First-principles data

## am-InGaZnO4, Zn atom (bonded to 5 O; to 4 O without the defect; 3.52 Å from the defect) at an O vacancy (charge +2; the missing O was bonded to 1 Ga and 3 Zn; nearest metals Zn at 2.1 Å, Zn at 2.1 Å, Ga at 2.1 Å, Zn at 2.3 Å and Ga at 3.1 Å)
LAK on r2SCAN geometries results
remark: such values missed their lab check; a learned potential made the glass
quadrupole coupling C_Q of ⁶⁷Zn: 16.3 MHz